Calculated properties

formula & symmetry & system & theory & remark & result \\
\hline
ordered PdSe0.75S1.25 & No. 146 & (10-10) biaxial strain, ε = +3% & DFT-r2SCAN & doubtful: the average over energy may be far from the value at the Fermi level itself, and can even change the other way & density of electronic states g(E) within roughly 0.4 eV on either side of the Fermi level 0.537 states/eV per atom \\
NiCoSn2 & No. 191 & - & DFT-PBEsol & - & density of electronic states g(E) within roughly 0.4 eV on either side of the Fermi level 0.678 states/eV per atom \\
Co6TiSiGe5 & P6mm & +1.5% uniaxial strain along [0001] & DFT-PBEsol & - & density of electronic states g(E) within roughly 0.4 eV on either side of the Fermi level 0.777 states/eV per atom; spin polarization around the Fermi energy -0.80 %; max. atomic spin moment ms 0.243 μ_B; strain energy Es 3.003 meV per atom; σ_uniaxial (tensile > 0) 5.297 GPa \\
TiMo4Cr3N8 & No. 156 & (0001) biaxial strain, ε = -4.5% & DFT (LDA) & - & density of electronic states g(E) within roughly 0.4 eV on either side of the Fermi level 0.478 states/eV per atom \\
inverse trirutile Cr2WO6 & P42/mnm & no spin & RPBE & - & density of electronic states g(E) within roughly 0.4 eV on either side of the Fermi level 0.694 states/eV per atom \\
C7Si5 & No. 8 & - & DFT-r2SCAN & - & density of electronic states g(E) within roughly 0.4 eV on either side of the Fermi level 0.076 states/eV per atom \\
MnFeCr4S8 & F-43m & -3% uniaxial strain along [110] & DFT-PBEsol & not the ground state; doubtful: the average over energy may be far from the value at the Fermi level itself, and can even change the other way & density of electronic states g(E) within roughly 0.4 eV on either side of the Fermi level 0.536 states/eV per atom; spin polarization around the Fermi energy -21.71 % \\
FeTaO2Se2 & No. 10 & - & AM05 & - & density of electronic states g(E) within roughly 0.4 eV on either side of the Fermi level 0.521 states/eV per atom; max. atomic spin moment ms 3.126 μ_B \\
Pd4Ni3 & No. 166 & nonmagnetic calculation & DFT-PBEsol & doubtful & density of electronic states g(E) within roughly 0.4 eV on either side of the Fermi level 1.894 states/eV per atom \\
IrMn & No. 123 & - & DFT-PBEsol & - & density of electronic states g(E) within roughly 0.4 eV on either side of the Fermi level 0.992 states/eV per atom; max. atomic spin moment ms 2.079 μ_B \\
ordered ZrTa1.5Nb0.5N3 & No. 187 & - & DFT-PBEsol & - & density of electronic states g(E) within roughly 0.4 eV on either side of the Fermi level 0.284 states/eV per atom \\
CaMg14Nb & No. 187 & - & DFT-r2SCAN & - & density of electronic states g(E) within roughly 0.4 eV on either side of the Fermi level 0.562 states/eV per atom \\
Cr2Nb2C3Si & P3m1 & +0.5% biaxial strain in the (0001) plane & DFT (LDA) & - & density of electronic states g(E) within roughly 0.4 eV on either side of the Fermi level 0.735 states/eV per atom; spin polarization around the Fermi energy 14.37 %; max. atomic spin moment ms 1.142 μ_B; strain energy Es 0.555 meV per atom; average in-plane normal stress (+ tensile, − compressive) 1.885 GPa \\
WO2 & No. 36 & in the HfO2 lattice & DFT-PBEsol & - & density of electronic states g(E) within roughly 0.4 eV on either side of the Fermi level 1.337 states/eV per atom \\
Ti3C2Al & P63/mmc & - & DFT-PBEsol & - & density of electronic states g(E) within roughly 0.4 eV on either side of the Fermi level 0.316 states/eV per atom \\
MoV3O8 & No. 8 & under an applied pressure of 9 GPa & DFT (LDA) & - & density of electronic states g(E) within roughly 0.4 eV on either side of the Fermi level 0.376 states/eV per atom \\
HfTi3Si4 & P21/m & - & DFT (LDA) & - & density of electronic states g(E) within roughly 0.4 eV on either side of the Fermi level 0.398 states/eV per atom \\
FeWN2 & No. 187 & shear strain of +1.5% between the [11-20] and [0001] directions & DFT-PBEsol & - & density of electronic states g(E) within roughly 0.4 eV on either side of the Fermi level 0.552 states/eV per atom; max. atomic spin moment ms 2.391 μ_B; strain energy Es 0.193 meV per atom; shear stress σs 0.622 GPa \\
VTi3Si8 & No. 38 & in the HfTi3Si8 lattice & DFT-PBEsol & - & density of electronic states g(E) within roughly 0.4 eV on either side of the Fermi level 0.447 states/eV per atom \\
Ca2MgPbGe2 & No. 82 & - & DFT-PBEsol & - & density of electronic states g(E) within roughly 0.4 eV on either side of the Fermi level 0.333 states/eV per atom; ΔE relative to the P-4m2 ordered structure (100% unlike pairs) 51.71 meV per atom \\
Ag7Cu5Sn3Sb & No. 25 & shear strain of +3.38% between the [001] and [010] directions & DFT (LDA) & - & density of electronic states g(E) within roughly 0.4 eV on either side of the Fermi level 0.264 states/eV per atom \\
W2ReO9 & Cmmm & - & DFT (LDA) & doubtful & density of electronic states g(E) within roughly 0.4 eV on either side of the Fermi level 0.151 states/eV per atom \\
Co3Ni2Si10 & No. 71 & (100) biaxial strain, ε = -1% & DFT-PBE & doubtful: the k-mesh, or the interpolation on it, may be too coarse & density of electronic states g(E) within roughly 0.4 eV on either side of the Fermi level 0.214 states/eV per atom \\
GeSi2Sb4 & No. 11 & - & DFT-PBE & - & density of electronic states g(E) within roughly 0.4 eV on either side of the Fermi level 0.344 states/eV per atom \\
MnCoNi2 & No. 47 & under uniaxial strain of -3% in the [100] direction & DFT-PBEsol & - & density of electronic states g(E) within roughly 0.4 eV on either side of the Fermi level 1.298 states/eV per atom; max. atomic spin moment ms 2.732 μ_B; strain energy Es 9.693 meV per atom; σ_uniaxial (tensile > 0) -9.895 GPa \\
klockmannite CuSe & P63/mmc & at 10 GPa & DFT-PBE & - & density of electronic states g(E) within roughly 0.4 eV on either side of the Fermi level 0.322 states/eV per atom \\
WTiMo2Te8 & No. 25 & under uniaxial strain of +0.75% in the [100] direction & optB88-vdW & - & density of electronic states g(E) within roughly 0.4 eV on either side of the Fermi level 0.422 states/eV per atom \\
SbB5P6 & No. 38 & - & DFT (LDA) & - & density of electronic states g(E) within roughly 0.4 eV on either side of the Fermi level 0.281 states/eV per atom \\
FeCl2 & No. 12 & under uniaxial strain of +0.5% in the [010] direction & WC & not the ground state; doubtful & density of electronic states g(E) within roughly 0.4 eV on either side of the Fermi level 0.910 states/eV per atom \\
TaW3Si8 & No. 139 & under uniaxial strain of +2% in the [001] direction & DFT-PBE & - & density of electronic states g(E) within roughly 0.4 eV on either side of the Fermi level 0.238 states/eV per atom; strain energy Es 7.327 meV per atom; σ_uniaxial (tensile > 0) 8.331 GPa \\
TiVO4 & No. 14 & - & AM05 & - & density of electronic states g(E) within roughly 0.4 eV on either side of the Fermi level 0.436 states/eV per atom; spin polarization around the Fermi energy 83.16 %; max. atomic spin moment ms 0.921 μ_B \\
ordered As2Se0.5S0.5 & No. 164 & - & PBE+D3(BJ) & doubtful: it relaxed to a cell whose proportions differ from the given one's by over 8% & density of electronic states g(E) within roughly 0.4 eV on either side of the Fermi level 0.379 states/eV per atom \\